We ran rev-vdW-DF2 on the reaction ZrCpCl3* + H* → ZrCl3* + CpH* on Si-terminated ZrSi2(021) (axes c < a < b) (remark: the saddle is only one stage's, and another may be higher; DFT didn't follow the whole path) and found that its Zr-C bond length in the transition state (breaking bond) is 2.43 Å, its length of the forming C-H bond in the transition state is 1.51 Å, its ν_imag of the transition state (magnitude, slab frozen) is 949 cm^-1, its net charge on the adsorbate at the saddle point (Bader partitioning) is -0.29 e and its zero-point energy correction to the forward activation energy is -0.11 eV.